DFT results

r²SCAN on HSE06 geometries gives Mg on Hf's site next to interstitial H in HfO2 [Pca21] (charge 0, spin 1/2, about C1 symmetry, nucleus: Hf with 7 O at 2.02 to 2.27 Å, 2.27 Å from the atom with the most spin) (remark: this charge is never the stable one; the electron may be partly the host's own; the isotropic part lacks core polarization) an isotropic ¹⁷⁷Hf hyperfine coupling a of -14.8 MHz and an axial ¹⁷⁷Hf hyperfine coupling b (A∥ = a + 2b) of -0.49 MHz.